Calculated properties

| Compound | Symmetry | System | Theory | Remark | Result |
|---|---|---|---|---|---|
| ordered In0.5Ga2.5BAs4 | R3m, no. 160 | - | LDA | doubtful: it includes the strain energy of another functional's geometry | E_form -0.06 eV atom⁻¹ |
| ordered Nb2In0.5Al0.5C | P-6m2, no. 187 | - | HISS | - | theoretical energy gap 0.00 eV |
| KAlSnO4 | I-4, no. 82 | - | SOGGA11 | without LO-TO splitting | highest optical phonon frequency at Γ 826 cm-1 |
| ordered Sc0.2In0.6Al0.2N | R3m, no. 160 | +3% [1-100] uniaxial strain | TM | - | theoretical minimum direct band gap 0.414 eV |
| BaCaZn2Cd2 | P-3m1 | - | r2SCAN | - | volume 27.3 Å3/atom |
| ordered Ca2MgSb1.5As0.5 | Cm, no. 8 | - | mBEEF | - | volume 29.6 Å3/atom |
| In2Al2NSb3 | P3m1, no. 156 | - | PBEsol | - | Debye temperature from elastic constants 224.1 K |
| YMgAl | Imma, no. 74 | - | SevenNet-0 (machine-learned potential) | - | E_form -0.31 eV atom⁻¹ |
| Nb2Mo3Al | R-3m | - | PET-OMat-S (machine-learned potential) | - | wavenumber of the lowest-lying optical phonon at the Brillouin zone centre (negative if imaginary) 121.7 cm-1 |
| RbHgBiBr3Cl3 | P1, no. 1 | - | LAK | doubtful | hole effective mass (harmonic mean over directions) 4.784 m0 |
| Hf4InC2Se | P-6m2, no. 187 | - | PET-OMAD-S (machine-learned potential) | - | B_0 140 GPa |
| Hg6S5Se | P31m, no. 157 | - | r2SCAN | - | wavenumber of the lowest-lying optical phonon at the Brillouin zone centre (negative if imaginary) 21.11 cm-1 |
| ErPtBi | F-43m, no. 216 | under biaxial strain of +2% in the (001) plane | r2SCAN | - | volume 25.4 Å3/atom |
| ordered MgSn2TeS0.5Se1.5 | Cm, no. 8 | - | MACE-MPA-0 (machine-learned potential) | - | volume 27.1 Å3/atom |
| ordered CaHf0.5Zr0.5P2 | P2/m, no. 10 | keeping the Sr2HfZrP4 lattice | HSE06 | without LO-TO splitting | highest optical phonon frequency at Γ 312 cm-1 |
| Pb2Se3 | R-3m, no. 166 | - | HSE06 | - | theoretical energy gap 0.00 eV |
| V2MoPd | P4/mmm, no. 123 | - | MS2 | doubtful: it includes the strain energy of another functional's geometry | E_form -0.12 eV atom⁻¹ |
| strontium fluoride | P-62m, no. 189 | - | DD-RSH-CAM+SOC | - | theoretical minimum direct band gap 12.87 eV |
| aluminum arsenate | Cmmm, no. 65 | - | HSE06 | - | theoretical energy gap 3.58 eV |
| Mg6HgO7 | Immm, no. 71 | - | PET-OMAD-S (machine-learned potential) | - | wavenumber of the lowest-lying optical phonon at the Brillouin zone centre (negative if imaginary) -102.4 cm-1 |
| MgTi2Pt2 | Immm, no. 71 | - | r2SCAN | - | volume 16.9 Å3/atom |
| TiO | P-62m | - | TASK | - | average DOS within approximately ±0.2 eV of the Fermi level 0.095 states/eV per atom |
| Ge2TiNbO6 | R3, no. 146 | - | PBEsol | doubtful: it includes the strain energy of another functional's geometry | E_form -2.13 eV atom⁻¹ |
| KYO2 | P6_3/mmc, no. 194 | - | HISS+SOC | - | theoretical energy gap 6.54 eV |
| ordered Zn0.5Hg0.5Se0.25Te0.75 | P3m1, no. 156 | under biaxial strain of -1.6% in the (10-10) plane | Stillinger-Weber (force field) | - | wavenumber of the lowest-lying optical phonon at the Brillouin zone centre (negative if imaginary) 31.41 cm-1 |
| Ta3Nb3As3Sb2P | C2, no. 5 | - | r2SCAN | - | E_form -0.51 eV atom⁻¹ |
| boron monoselenide | R-3m, no. 166 | (0001) biaxial strain, ε_∥ = +1.6%, ε_⊥ = 0 | PET-MAD-S 1.6+D3(BJ) (machine-learned potential) | - | energy difference ΔE with respect to the unstrained lattice 6.436 meV/atom; mean biaxial stress (tension positive) 4.040 GPa |
| BiRhI6 | C2, no. 5 | - | r²SCANh | - | theoretical energy gap 1.84 eV |
| Cd6SSeTe4 | P3m1 | - | PBEsol | doubtful: the gap is so narrow that the bands may be inverted | hole effective mass (harmonic mean over directions) 0.124 m0 |
| Ni3Ga2Al | P-3m1 | - | SevenNet-0 (machine-learned potential) | - | volume 12.2 Å3/atom |
| YScIn | P4/nmm, no. 129 | - | PET-OMAD-S (machine-learned potential) | - | B_0 57 GPa |
| ordered In0.2Al0.8P0.8Sb0.2 | R3m, no. 160 | -1.5% [11-20] uniaxial strain | PET-OMat-S (machine-learned potential) | without LO-TO splitting | highest optical phonon frequency at Γ 441 cm-1 |